Calculated properties

Q: What does r²SCAN give for HfO2: monoclinic HfO2 with 1 Al and 1 H added, and 1 Hf and 2 O removed, structure 96b598?
A: The energy from the start is -3.49 eV.

Task: estimate the r2SCAN+rVV10 result for Y5Th3Ru8 (Pm-3m).
Answer: volume 20.3 Å³/atom